## BN (F-43m), Co on B's site, charge -1, 3 unpaired electrons, no free-carrier scattering
PBEsol (partly with r2SCAN force constants) + T-matrix and Boltzmann transport results
remark: the same calculation in r2SCAN missed its lab check on dopants that give free carriers; the defect's scattering is probably a little low; leaves out scattering by the defect's spin or reorientation
lattice thermal conductivity κ_L (300 K, 1e17 defects/cm³): 864 W m⁻¹ K⁻¹
κ_lat(300 K) at a defect concentration of 1×10¹⁸ cm⁻³: 833 W m⁻¹ K⁻¹
phonon contribution to the thermal conductivity at 300 K with 1 × 10¹⁹ defects per cm³: 690 W m⁻¹ K⁻¹
κ_ph (T = 300 K, N_def = 1 × 10²⁰ cm⁻³): 360 W m⁻¹ K⁻¹
lattice part of the thermal conductivity at 300 K with 1 × 10²¹ defects per cm³: 113 W m⁻¹ K⁻¹

## monoclinic HfO2 (P21/c), N on O's site, on the O site with 3 Hf neighbours at a mean 2.08 Å, net spin 1 μB at charge +4 and 0 μB at charge +3, in a metastable form at charge +4
HSE06 results
remark: it has rearranged away from the named sites; one charge is never the lowest (negative U); such values missed their lab check
lattice relaxation energy in charge state +4, starting from the relaxed structure of charge state +3: 1.37 eV
dimensionless Huang–Rhys coupling constant S for the defect relaxing in charge state +4 from its charge +3 geometry: 34
effective harmonic phonon energy of the q = +4 potential energy curve in the +4/+3 configuration coordinate diagram: 36 meV
lattice relaxation energy in charge state +3, starting from the relaxed structure of charge state +4: 1.38 eV
dimensionless Huang–Rhys coupling constant S for the defect relaxing in charge state +3 from its charge +4 geometry: 36
effective harmonic phonon energy of the q = +3 potential energy curve in the +4/+3 configuration coordinate diagram: 34 meV